Relaxed structures from a DFT study of these cases:
- the reaction CuCl(NH3)* + NH3(g) → CuCl(NH3)2* at a top Cu atom (originally bonded to 1 O) on bare Cu2O(111)
- the reaction CuCl(NH3)2* + H* (on O) → Cu vacancy holding 1 H + CuCl(NH3)2(g) at a top Cu atom (originally bonded to 1 O) on bare Cu2O(111)
- the reaction Cu* + HCl(g) + 2 NH3(g) → Cu vacancy holding 1 H + CuCl(NH3)2(g) at a top Cu atom (originally bonded to 1 O) on bare Cu2O(111)
- the vacancy left by removing a top Cu atom (originally bonded to 1 O) and putting 1 H in its place on bare Cu2O(111)
- the etch reaction 1/2 Cu2O(s) + HCl(g) + 2 NH3(g) → CuCl(NH3)2(g) + 0.5 H2O(g) of bulk Cu2O (Pn-3m)
- a top Cu atom (originally bonded to 1 O) carrying 1 Cl and 1 NH3 (the surface has 1 H on its O atoms) on bare Cu2O(111)
- a top Cu atom (originally bonded to 1 O) carrying 1 Cl and 2 NH3 (the surface has 1 H on its O atoms) on bare Cu2O(111)

They can include metastable forms and reference structures, such as a clean host or a free molecule. Learned potentials proposed many of the starting structures, and made any amorphous part.

A slab (1 Cl, 64 Cu, 7 H, 2 N and 32 O atoms), relaxed in r2SCAN+rVV10 with the first 48 atoms held:
106
Lattice="11.9648 0 0 -5.9824 10.3618 0 0 0 27.5" pbc="T T F"
O 3.5 1.739 6
O 9.482 1.739 6
O 0.509 6.92 6
O 6.491 6.92 6
Cu -1.04 2.603 6.627
Cu 4.942 2.603 6.627
Cu -4.031 7.784 6.627
Cu 1.951 7.784 6.627
Cu 3.378 0.077 6.687
Cu 9.361 0.077 6.687
Cu 2.124 2.662 6.716
Cu 8.107 2.662 6.716
Cu 0.387 5.258 6.687
Cu 6.369 5.258 6.687
Cu -0.867 7.843 6.716
Cu 5.116 7.843 6.716
O 0.505 3.472 7.111
O 6.487 3.472 7.111
O -2.486 8.653 7.111
O 3.496 8.653 7.111
Cu -2.011 4.684 7.224
Cu 3.971 4.684 7.224
Cu -5.002 9.865 7.224
Cu 0.98 9.865 7.224
O -0.15 0.395 8.472
O 5.833 0.395 8.472
O -3.141 5.576 8.472
O 2.841 5.576 8.472
Cu 0.05 3.676 8.914
Cu 6.032 3.676 8.914
Cu -2.941 8.857 8.914
Cu 3.041 8.857 8.914
Cu 1.334 1.229 9.211
Cu 4.325 1.218 9.158
Cu 7.316 1.229 9.211
Cu 10.307 1.218 9.158
Cu -1.658 6.41 9.211
Cu 1.334 6.399 9.158
Cu 4.325 6.41 9.211
Cu 7.316 6.399 9.158
Cu 2.772 3.872 9.252
Cu 8.754 3.872 9.252
Cu -0.219 9.053 9.252
Cu 5.763 9.053 9.252
O 2.842 2.11 9.836
O 8.824 2.11 9.836
O -0.149 7.291 9.836
O 5.833 7.291 9.836
O 5.667 3.852 10.74
O -3.404 9.092 10.717
O -0.15 3.649 10.759
O 2.879 9.052 10.759
Cu -3.199 7.307 11.215
Cu 7.237 4.657 11.335
Cu 5.711 2.105 11.407
Cu -1.611 4.584 11.432
Cu 4.167 4.736 11.435
Cu 2.77 7.294 11.406
Cu -1.843 9.853 11.387
Cu 1.323 9.863 11.368
Cu -4.982 10.037 11.417
Cu 4.473 10.027 11.438
Cu -0.214 1.831 11.499
Cu 1.271 4.65 11.458
Cu 2.796 1.977 11.648
Cu 8.944 2.04 11.644
Cu -0.406 7.161 11.635
Cu 5.731 7.454 11.665
O -3.161 5.517 11.849
O 5.72 0.311 11.938
O 2.699 5.597 12.094
Cu -0.232 0.405 13.364
Cu 8.027 6.363 13.36
O -0.627 7.122 13.45
O 2.923 1.949 13.469
O 8.815 2.099 13.461
Cu 7.213 3.005 13.545
O 5.482 7.394 13.49
Cu 8.57 0.298 13.685
Cu 1.296 2.772 13.707
Cu 4.47 2.908 13.722
Cu -0.35 5.32 13.685
Cu 0.874 8.133 13.707
Cu 3.878 8.232 13.661
Cu 5.796 0.463 13.795
Cu -1.487 2.814 13.756
Cu 5.709 5.606 13.774
Cu 2.769 0.179 13.899
Cu -2.155 8.009 13.932
Cu 6.961 8.282 14.19
O 5.847 3.914 14.34
O 2.356 8.964 14.253
O -0.069 3.698 14.406
O -3.419 8.969 14.755
O 5.834 9.888 15.055
H -5.442 10.293 15.598
Cl 5.838 0.572 15.91
H 6.878 3.505 15.93
H 2.784 9.524 16.131
H 4.257 10.222 16.101
Cu 8.363 1.537 16.348
H 8.348 4.044 16.433
N 7.659 3.311 16.574
N 3.336 10.268 16.568
H 7.301 3.419 17.519
H 3.477 10.035 17.546

A slab (1 Cl, 64 Cu, 7 H, 2 N and 32 O atoms, net moment 2 μB), relaxed in r2SCAN+rVV10 with the first 48 atoms held:
106
Lattice="11.9648 0 0 -5.9824 10.3618 0 0 0 27.5" pbc="T T F"
O 3.5 1.739 6
O 9.482 1.739 6
O 0.509 6.92 6
O 6.491 6.92 6
Cu -1.04 2.603 6.627
Cu 4.942 2.603 6.627
Cu -4.031 7.784 6.627
Cu 1.951 7.784 6.627
Cu 3.378 0.077 6.687
Cu 9.361 0.077 6.687
Cu 2.124 2.662 6.716
Cu 8.107 2.662 6.716
Cu 0.387 5.258 6.687
Cu 6.369 5.258 6.687
Cu -0.867 7.843 6.716
Cu 5.116 7.843 6.716
O 0.505 3.472 7.111
O 6.487 3.472 7.111
O -2.486 8.653 7.111
O 3.496 8.653 7.111
Cu -2.011 4.684 7.224
Cu 3.971 4.684 7.224
Cu -5.002 9.865 7.224
Cu 0.98 9.865 7.224
O -0.15 0.395 8.472
O 5.833 0.395 8.472
O -3.141 5.576 8.472
O 2.841 5.576 8.472
Cu 0.05 3.676 8.914
Cu 6.032 3.676 8.914
Cu -2.941 8.857 8.914
Cu 3.041 8.857 8.914
Cu 1.334 1.229 9.211
Cu 4.325 1.218 9.158
Cu 7.316 1.229 9.211
Cu 10.307 1.218 9.158
Cu -1.658 6.41 9.211
Cu 1.334 6.399 9.158
Cu 4.325 6.41 9.211
Cu 7.316 6.399 9.158
Cu 2.772 3.872 9.252
Cu 8.754 3.872 9.252
Cu -0.219 9.053 9.252
Cu 5.763 9.053 9.252
O 2.842 2.11 9.836
O 8.824 2.11 9.836
O -0.149 7.291 9.836
O 5.833 7.291 9.836
O 5.666 3.857 10.741
O -3.399 9.084 10.72
O -0.15 3.653 10.76
O 2.881 9.051 10.761
Cu -3.199 7.299 11.214
Cu 7.236 4.659 11.339
Cu 5.714 2.107 11.404
Cu -1.613 4.59 11.429
Cu 4.169 4.746 11.438
Cu 2.763 7.295 11.408
Cu -1.842 9.854 11.386
Cu 1.327 9.868 11.369
Cu -4.98 10.033 11.412
Cu 4.479 10.027 11.436
Cu -0.217 1.827 11.488
Cu 1.269 4.659 11.457
Cu 2.804 1.974 11.649
Cu 8.923 2.039 11.645
Cu -0.39 7.131 11.635
Cu 5.738 7.473 11.663
O 5.721 0.311 11.938
O -3.164 5.516 11.865
O 2.699 5.601 12.102
Cu -0.226 0.41 13.359
Cu 8.039 6.386 13.371
O 2.934 1.951 13.47
O 8.793 2.095 13.462
Cu 7.192 3.011 13.53
O -0.612 7.095 13.452
O 5.508 7.417 13.491
Cu 8.552 0.291 13.678
Cu 1.295 2.754 13.712
Cu 4.469 2.931 13.717
Cu -0.348 5.292 13.693
Cu 0.885 8.114 13.702
Cu 3.899 8.248 13.654
Cu 5.803 0.452 13.795
Cu -1.5 2.794 13.754
Cu 5.719 5.626 13.759
Cu 2.808 0.18 13.905
Cu -2.124 8.002 13.948
Cu 6.984 8.309 14.202
O 2.363 8.953 14.247
O 5.844 3.938 14.339
O -0.078 3.667 14.412
O -3.384 8.971 14.766
O 5.868 9.886 15.052
H -5.424 10.314 15.598
Cl 5.879 0.59 15.907
H 6.938 3.525 15.918
H 2.793 9.53 16.11
H 4.279 10.205 16.103
Cu 8.417 1.551 16.328
H 8.445 4.054 16.305
N 7.752 3.343 16.523
N 3.353 10.262 16.558
H 7.455 3.504 17.481
H 3.476 10.021 17.536

A slab (1 Cl, 64 Cu, 7 H, 2 N and 32 O atoms), relaxed in r2SCAN+rVV10 with the first 48 atoms held:
106
Lattice="11.9648 0 0 -5.9824 10.3618 0 0 0 27.5" pbc="T T F"
O 3.5 1.739 6
O 9.482 1.739 6
O 0.509 6.92 6
O 6.491 6.92 6
Cu -1.04 2.603 6.627
Cu 4.942 2.603 6.627
Cu -4.031 7.784 6.627
Cu 1.951 7.784 6.627
Cu 3.378 0.077 6.687
Cu 9.361 0.077 6.687
Cu 2.124 2.662 6.716
Cu 8.107 2.662 6.716
Cu 0.387 5.258 6.687
Cu 6.369 5.258 6.687
Cu -0.867 7.843 6.716
Cu 5.116 7.843 6.716
O 0.505 3.472 7.111
O 6.487 3.472 7.111
O -2.486 8.653 7.111
O 3.496 8.653 7.111
Cu -2.011 4.684 7.224
Cu 3.971 4.684 7.224
Cu -5.002 9.865 7.224
Cu 0.98 9.865 7.224
O -0.15 0.395 8.472
O 5.833 0.395 8.472
O -3.141 5.576 8.472
O 2.841 5.576 8.472
Cu 0.05 3.676 8.914
Cu 6.032 3.676 8.914
Cu -2.941 8.857 8.914
Cu 3.041 8.857 8.914
Cu 1.334 1.229 9.211
Cu 4.325 1.218 9.158
Cu 7.316 1.229 9.211
Cu 10.307 1.218 9.158
Cu -1.658 6.41 9.211
Cu 1.334 6.399 9.158
Cu 4.325 6.41 9.211
Cu 7.316 6.399 9.158
Cu 2.772 3.872 9.252
Cu 8.754 3.872 9.252
Cu -0.219 9.053 9.252
Cu 5.763 9.053 9.252
O 2.842 2.11 9.836
O 8.824 2.11 9.836
O -0.149 7.291 9.836
O 5.833 7.291 9.836
O 5.653 3.927 10.726
O -3.388 9.008 10.72
O -0.179 3.586 10.762
O 2.891 9.006 10.779
Cu -1.834 9.887 11.243
Cu 1.331 9.877 11.297
Cu 4.498 9.984 11.342
Cu 5.691 2.178 11.365
Cu -1.651 4.536 11.388
Cu 1.254 4.592 11.447
Cu 7.216 4.693 11.376
Cu 4.134 4.755 11.445
Cu -3.252 7.265 11.379
Cu -0.174 1.756 11.494
Cu 2.794 7.282 11.513
Cu -4.951 9.948 11.456
Cu 2.714 1.903 11.645
Cu 8.738 1.892 11.638
Cu -0.245 7.027 11.646
Cu 5.661 7.467 11.636
O 5.725 0.379 11.793
O 8.798 5.482 11.944
O 2.651 5.565 12.135
Cu 11.668 0.266 13.345
Cu -0.39 9.665 13.348
O 8.475 1.835 13.443
O 2.834 1.781 13.469
O -0.31 6.698 13.456
O 5.585 7.426 13.452
Cu 4.279 2.887 13.62
Cu 7.063 2.979 13.649
Cu -4.687 8.164 13.603
Cu 1.132 2.434 13.734
Cu 5.668 5.628 13.696
Cu 10.171 2.488 13.762
Cu -0.38 4.891 13.752
Cu 8.743 5.291 13.798
Cu -3.048 10.342 13.767
Cu 8.201 0.072 13.852
Cu -1.755 7.737 13.892
Cu 1.073 7.805 13.914
Cu 4 8.288 13.932
O 5.627 3.909 14.234
O -0.308 3.228 14.434
O -3.163 8.687 14.453
O 2.376 8.806 14.587
O 5.129 9.746 14.944
H 4.516 10.296 15.448
Cl 8.764 5.226 15.911
H 5.631 4.205 15.958
H -4.14 8.386 16.144
H 6.242 8.831 16.109
Cu 6.446 6.396 16.559
N 6.922 8.232 16.608
N 5.684 4.679 16.881
H 4.758 4.674 17.294
H 6.299 4.133 17.475
H 6.996 8.578 17.559

A slab (1 Cl, 64 Cu, 7 H, 2 N and 32 O atoms, net moment 2 μB), relaxed in r2SCAN+rVV10 with the first 48 atoms held:
106
Lattice="11.9648 0 0 -5.9824 10.3618 0 0 0 27.5" pbc="T T F"
O 3.5 1.739 6
O 9.482 1.739 6
O 0.509 6.92 6
O 6.491 6.92 6
Cu -1.04 2.603 6.627
Cu 4.942 2.603 6.627
Cu -4.031 7.784 6.627
Cu 1.951 7.784 6.627
Cu 3.378 0.077 6.687
Cu 9.361 0.077 6.687
Cu 2.124 2.662 6.716
Cu 8.107 2.662 6.716
Cu 0.387 5.258 6.687
Cu 6.369 5.258 6.687
Cu -0.867 7.843 6.716
Cu 5.116 7.843 6.716
O 0.505 3.472 7.111
O 6.487 3.472 7.111
O -2.486 8.653 7.111
O 3.496 8.653 7.111
Cu -2.011 4.684 7.224
Cu 3.971 4.684 7.224
Cu -5.002 9.865 7.224
Cu 0.98 9.865 7.224
O -0.15 0.395 8.472
O 5.833 0.395 8.472
O -3.141 5.576 8.472
O 2.841 5.576 8.472
Cu 0.05 3.676 8.914
Cu 6.032 3.676 8.914
Cu -2.941 8.857 8.914
Cu 3.041 8.857 8.914
Cu 1.334 1.229 9.211
Cu 4.325 1.218 9.158
Cu 7.316 1.229 9.211
Cu 10.307 1.218 9.158
Cu -1.658 6.41 9.211
Cu 1.334 6.399 9.158
Cu 4.325 6.41 9.211
Cu 7.316 6.399 9.158
Cu 2.772 3.872 9.252
Cu 8.754 3.872 9.252
Cu -0.219 9.053 9.252
Cu 5.763 9.053 9.252
O 2.842 2.11 9.836
O 8.824 2.11 9.836
O -0.149 7.291 9.836
O 5.833 7.291 9.836
O 5.655 3.939 10.722
O -3.376 9.013 10.722
O -0.173 3.605 10.764
O 2.892 8.997 10.782
Cu -1.826 9.893 11.254
Cu 1.332 9.879 11.288
Cu 4.497 9.98 11.333
Cu 5.702 2.188 11.354
Cu -1.65 4.552 11.38
Cu 1.263 4.612 11.449
Cu 7.219 4.702 11.368
Cu -3.245 7.27 11.377
Cu -4.935 9.955 11.447
Cu -0.18 1.775 11.488
Cu 4.141 4.768 11.45
Cu 2.795 7.276 11.518
Cu 8.791 1.836 11.636
Cu 2.692 1.902 11.643
Cu -0.229 7.018 11.645
Cu 5.688 7.508 11.636
O 5.73 0.392 11.792
O -3.168 5.489 11.945
O 2.663 5.571 12.163
Cu 11.685 0.265 13.334
Cu -0.31 9.663 13.339
O 8.495 1.771 13.44
O 2.826 1.829 13.469
O -0.308 6.688 13.455
O 5.644 7.432 13.453
Cu 4.294 2.914 13.581
Cu 7.102 2.943 13.621
Cu -4.636 8.19 13.602
Cu 1.109 2.447 13.725
Cu 5.736 5.628 13.677
Cu 2.938 0.024 13.754
Cu 10.184 2.441 13.766
Cu -0.408 4.888 13.792
Cu 8.74 5.307 13.797
Cu 8.207 0.007 13.857
Cu -1.73 7.762 13.884
Cu 1.084 7.774 13.934
Cu 4.047 8.279 13.932
O 5.676 3.899 14.189
O -0.326 3.22 14.459
O -3.121 8.734 14.457
O 2.413 8.744 14.611
O 5.124 9.724 14.925
H 4.499 10.267 15.424
H 5.666 4.183 15.924
Cl 8.796 5.256 15.91
H -4.126 8.382 16.137
H 6.253 8.808 16.098
Cu 6.477 6.372 16.542
N 6.937 8.215 16.596
N 5.732 4.642 16.852
H 4.818 4.615 17.289
H 6.369 4.093 17.421
H 7.003 8.561 17.548

A slab (1 Cl, 64 Cu, 7 H, 2 N and 32 O atoms), relaxed in r2SCAN+rVV10 with the first 48 atoms held:
106
Lattice="11.9648 0 0 -5.9824 10.3618 0 0 0 27.5" pbc="T T F"
O 3.5 1.739 6
O 9.482 1.739 6
O 0.509 6.92 6
O 6.491 6.92 6
Cu -1.04 2.603 6.627
Cu 4.942 2.603 6.627
Cu -4.031 7.784 6.627
Cu 1.951 7.784 6.627
Cu 3.378 0.077 6.687
Cu 9.361 0.077 6.687
Cu 2.124 2.662 6.716
Cu 8.107 2.662 6.716
Cu 0.387 5.258 6.687
Cu 6.369 5.258 6.687
Cu -0.867 7.843 6.716
Cu 5.116 7.843 6.716
O 0.505 3.472 7.111
O 6.487 3.472 7.111
O -2.486 8.653 7.111
O 3.496 8.653 7.111
Cu -2.011 4.684 7.224
Cu 3.971 4.684 7.224
Cu -5.002 9.865 7.224
Cu 0.98 9.865 7.224
O -0.15 0.395 8.472
O 5.833 0.395 8.472
O -3.141 5.576 8.472
O 2.841 5.576 8.472
Cu 0.05 3.676 8.914
Cu 6.032 3.676 8.914
Cu -2.941 8.857 8.914
Cu 3.041 8.857 8.914
Cu 1.334 1.229 9.211
Cu 4.325 1.218 9.158
Cu 7.316 1.229 9.211
Cu 10.307 1.218 9.158
Cu -1.658 6.41 9.211
Cu 1.334 6.399 9.158
Cu 4.325 6.41 9.211
Cu 7.316 6.399 9.158
Cu 2.772 3.872 9.252
Cu 8.754 3.872 9.252
Cu -0.219 9.053 9.252
Cu 5.763 9.053 9.252
O 2.842 2.11 9.836
O 8.824 2.11 9.836
O -0.149 7.291 9.836
O 5.833 7.291 9.836
O 5.751 3.939 10.735
O -3.36 9.065 10.74
O -0.191 3.598 10.76
O 2.901 8.945 10.762
Cu 5.783 2.176 11.333
Cu -1.771 9.894 11.26
Cu 1.384 9.862 11.3
Cu -4.977 10.022 11.327
Cu -1.616 4.592 11.438
Cu 1.273 4.572 11.424
Cu 4.2 4.715 11.429
Cu 7.305 4.741 11.386
Cu 2.795 7.191 11.425
Cu -3.211 7.331 11.393
Cu 4.455 9.936 11.429
Cu -0.262 1.778 11.505
Cu 2.733 1.782 11.628
Cu 5.94 7.518 11.639
Cu 8.891 1.949 11.653
Cu -0.118 7.024 11.652
O 5.803 0.389 11.797
O -3.104 5.572 12.004
O 2.704 5.489 12.115
Cu -0.276 9.654 13.333
Cu 11.704 0.237 13.356
O 2.954 1.612 13.441
O 8.693 1.928 13.48
Cu 4.347 2.806 13.53
O -0.073 6.754 13.476
O 6.017 7.434 13.456
Cu 7.193 2.979 13.569
Cu 5.908 5.609 13.633
Cu 4.359 8.28 13.564
Cu 8.756 0.101 13.702
Cu 1.265 2.344 13.677
Cu -0.103 4.934 13.712
Cu 10.411 2.539 13.753
Cu 1.363 7.872 13.77
Cu 8.656 5.586 13.861
Cu -2.701 10.251 13.986
O 5.696 3.868 14.087
Cu -1.469 7.742 14.122
Cu -4.34 8.036 14.231
O 2.801 8.78 14.341
O -0.069 3.281 14.428
O -2.761 8.695 14.892
O -5.529 9.78 14.917
H 0.989 0.03 15.437
H 5.713 3.971 15.993
Cl 8.876 5.258 15.97
H 5.817 8.516 16.005
Cu 6.871 6.187 16.069
H 4.646 7.377 16.182
N 5.588 7.621 16.48
N 5.909 4.454 16.877
H 6.56 3.882 17.403
H 5.045 4.505 17.404
H 5.54 7.804 17.478

A slab (1 Cl, 64 Cu, 7 H, 2 N and 32 O atoms), relaxed in r2SCAN+rVV10 with the first 48 atoms held:
106
Lattice="11.9648 0 0 -5.9824 10.3618 0 0 0 27.5" pbc="T T F"
O 3.5 1.739 6
O 9.482 1.739 6
O 0.509 6.92 6
O 6.491 6.92 6
Cu -1.04 2.603 6.627
Cu 4.942 2.603 6.627
Cu -4.031 7.784 6.627
Cu 1.951 7.784 6.627
Cu 3.378 0.077 6.687
Cu 9.361 0.077 6.687
Cu 2.124 2.662 6.716
Cu 8.107 2.662 6.716
Cu 0.387 5.258 6.687
Cu 6.369 5.258 6.687
Cu -0.867 7.843 6.716
Cu 5.116 7.843 6.716
O 0.505 3.472 7.111
O 6.487 3.472 7.111
O -2.486 8.653 7.111
O 3.496 8.653 7.111
Cu -2.011 4.684 7.224
Cu 3.971 4.684 7.224
Cu -5.002 9.865 7.224
Cu 0.98 9.865 7.224
O -0.15 0.395 8.472
O 5.833 0.395 8.472
O -3.141 5.576 8.472
O 2.841 5.576 8.472
Cu 0.05 3.676 8.914
Cu 6.032 3.676 8.914
Cu -2.941 8.857 8.914
Cu 3.041 8.857 8.914
Cu 1.334 1.229 9.211
Cu 4.325 1.218 9.158
Cu 7.316 1.229 9.211
Cu 10.307 1.218 9.158
Cu -1.658 6.41 9.211
Cu 1.334 6.399 9.158
Cu 4.325 6.41 9.211
Cu 7.316 6.399 9.158
Cu 2.772 3.872 9.252
Cu 8.754 3.872 9.252
Cu -0.219 9.053 9.252
Cu 5.763 9.053 9.252
O 2.842 2.11 9.836
O 8.824 2.11 9.836
O -0.149 7.291 9.836
O 5.833 7.291 9.836
O 5.746 3.933 10.735
O -3.353 9.061 10.741
O -0.193 3.601 10.76
O 2.907 8.944 10.761
Cu 5.785 2.173 11.344
Cu -1.764 9.89 11.259
Cu 1.389 9.859 11.297
Cu -4.969 10.013 11.319
Cu -1.625 4.593 11.424
Cu 1.278 4.57 11.415
Cu 4.201 4.722 11.428
Cu 7.296 4.741 11.383
Cu 2.798 7.189 11.424
Cu -3.212 7.328 11.394
Cu 4.459 9.935 11.424
Cu -0.261 1.778 11.495
Cu 2.758 1.785 11.628
Cu 5.948 7.512 11.64
Cu 8.886 1.922 11.65
Cu -0.12 7.038 11.656
O 5.808 0.382 11.8
O -3.113 5.569 12.004
O 2.704 5.491 12.117
Cu 11.714 0.23 13.34
Cu -0.255 9.637 13.329
O 2.965 1.603 13.441
O 8.698 1.896 13.477
O -0.078 6.743 13.478
O 6.007 7.4 13.459
Cu 4.366 2.783 13.562
Cu 7.201 2.947 13.591
Cu 5.906 5.574 13.637
Cu 4.351 8.249 13.563
Cu 8.751 0.07 13.709
Cu 1.28 2.343 13.679
Cu 10.409 2.523 13.748
Cu -0.12 4.928 13.729
Cu 1.365 7.848 13.773
Cu 8.687 5.572 13.862
Cu -2.685 10.239 13.979
O 5.715 3.841 14.124
Cu -1.475 7.732 14.117
Cu -4.368 8.054 14.22
O -0.07 3.265 14.418
O 2.802 8.752 14.356
O -2.776 8.679 14.883
O -5.505 9.756 14.895
H -4.949 10.36 15.402
H 5.755 3.98 15.994
Cl -3.048 5.301 15.977
H 5.817 8.522 16.017
Cu 6.889 6.198 16.056
H 4.654 7.377 16.196
N 5.597 7.626 16.489
N 5.957 4.474 16.874
H 6.615 3.912 17.401
H 5.097 4.528 17.408
H 5.558 7.802 17.488

A molecule (1 Cl, 1 Cu, 6 H and 2 N atoms), relaxed in r2SCAN+rVV10:
10
pbc="F F F"
Cu -0.021 -0.005 -0.032
Cl 1.241 0.292 1.89
N -0.81 -1.708 0.444
H -0.388 -1.859 1.359
H -0.565 -2.491 -0.151
H -1.817 -1.716 0.554
N 0.491 1.633 -0.929
H 0.99 1.525 -1.805
H 1.133 2.028 -0.243
H -0.254 2.302 -1.087
